Calculated properties

Calculations on Ba3MgTa2O9 (barium magnesium tantalum oxide) (space group P-3m1, #164) with optB88-vdW yield an a of 5.799 Å and a lattice parameter c of 7.126 Å. As measured, it has a = 5.782, c = 7.067 Å (trigonal).

With RPBE, we obtain for corundum-type Mg4Nb2O9 (remark: of the electrons alone, at long wavelengths) a refraction index of 2.00 and a Δn of 0.0159.